DFT results

Compound & Symmetry & Theory & Shear modulus [GPa] & Young's modulus [GPa] & Poisson ratio & Density [g/cm³] & Hydrostatic bulk modulus [GPa] & Universal anisotropy index & experiment \\
\hline
SnBSe$_{3}$ & P1, No. 1 & r2SCAN+rVV10 & 13.0 & 33.0 & 0.27 & 4.93 & 21.6 & 6.2 & - \\
α-zirconium & - & r²SCAN & 41.1 & 108 & 0.31 & 6.45 & 95.3 & 0.14 & shear modulus = 35 GPa (hcp), Young's modulus = 94.5 GPa, Poisson's ratio = 0.35 (298 K, grade 702, commercial purity), density = 6.506 g/cm³ (hexagonal, 293 K), bulk modulus = 91.1 GPa \\
Nd$_{2}$Fe$_{2}$Si$_{2}$C & C2/m, No. 12 & r²SCAN & 63.8 & 155 & 0.22 & 6.47 & 88.6 & 1.0 & - \\
Ba6Mg5Ag & Cmmm & r²SCAN & 9.8 & 24.7 & 0.26 & 3.59 & 17.5 & 2.1 & - \\